Calculated properties

Calculations on the neutral O vacancy in alpha-zinc pyrovanadate with DFT-r2SCAN yield a change in total supercell magnetisation on introducing a vacancy of 2 μB. With r2SCAN+U, we obtain for the neutral O vacancy in Ba<sub>2</sub>NiIrO<sub>6</sub> (barium nickel iridium oxide) (No. 156) a change in total supercell magnetisation on introducing a vacancy of 1.44 μB. With DFT-r2SCAN, we obtain for the neutral N vacancy in Ba<sub>2</sub>CeYTi<sub>2</sub>N<sub>6</sub> (No. 4) a change in total supercell magnetisation on introducing a vacancy of 0.96 μB. With DFT-r2SCAN, we obtain for the neutral Ti vacancy in Ti<sub>12</sub>O<sub>23</sub>(O<sub>2</sub>) (No. 8) a change in total supercell magnetisation on introducing a vacancy of 0.00 μB. With r2SCAN+rVV10, we obtain for a neutral Se vacancy in Ba2AlSe3 (C2/m) a change in total supercell magnetisation on introducing a vacancy of 0.00 μB. Calculations on the neutral Ba vacancy in BaPtAs<sub>2</sub> (barium platinum arsenide) (No. 63) with DFT-r2SCAN yield a change in total supercell magnetisation on introducing a vacancy of 0.00 μB. With DFT-r2SCAN, we obtain for a neutral Se vacancy in Lu2ZnSe4 (Pnma) a change in total supercell magnetisation on introducing a vacancy of 0.00 μB. With DFT-r2SCAN, we obtain for a neutral Fe vacancy in Fe3AlSi2 (P4/mmm) a change in total supercell magnetisation on introducing a vacancy of 0.00 μB.